{"compound": "RuMoCN", "space_group": "P63mc", "method": "revTPSS", "remark": "doubtful: it includes the strain energy of another functional's geometry", "formation enthalpy [eV/atom]": 0.20}
{"compound": "Co2PtAl4", "space_group": "Cm", "method": "WC", "remark": "doubtful: it includes the strain energy of another functional's geometry", "formation enthalpy [eV/atom]": -0.53}
{"compound": "Ag2MnSiO5", "space_group": "P4/nmm", "method": "PBE+U", "formation enthalpy [eV/atom]": -1.67}
{"compound": "KAlHf2O6", "space_group": "P4/mmm", "method": "revTPSS", "remark": "doubtful: it includes the strain energy of another functional's geometry", "formation enthalpy [eV/atom]": -2.45}
{"compound": "Co3NiSi4", "space_group": "R3", "method": "PET-OMat-S (machine-learned potential)", "formation enthalpy [eV/atom]": -0.57}
{"compound": "CaHfPd7Hg3", "space_group": "Pm", "method": "MACE-MPA-0 (machine-learned potential)", "formation enthalpy [eV/atom]": -0.37}
{"compound": "TaNb5N6", "space_group": "Cm", "method": "LDA", "formation enthalpy [eV/atom]": -1.55}
{"compound": "ordered Ge0.875Sn0.125", "space_group": "P3m1", "method": "LDA", "formation enthalpy [eV/atom]": 0.04}
{"compound": "LiBiO2", "space_group": "R-3m", "method": "GGA-PBE", "formation enthalpy [eV/atom]": -1.30}
{"compound": "ordered Sc0.8Ga0.2N", "space_group": "R-3m", "method": "GGA-PBE", "formation enthalpy [eV/atom]": -1.52}
{"compound": "rhombohedral BaTiO3", "method": "r²SCAN", "formation enthalpy [eV/atom]": -3.42, "experiment": "BaTiO3 (tetragonal, P4mm): formation enthalpy = -1641 kJ/mol, or -3.402 eV/atom"}
{"compound": "HfTi5C3N3", "space_group": "Cm", "method": "PET-OMAD-S (machine-learned potential)", "formation enthalpy [eV/atom]": -1.48}